We ran r2SCAN-D4//ωB97X-D3(BJ) on the gas-phase oxidative addition CoCp(CO) + SiH4 → CoH(SiH3)Cp(CO) (remark: the same calculation in ωB97M-V missed its lab check on transition metals' reaction enthalpies) and found that its reaction enthalpy at 298 K is -118.0 kJ/mol.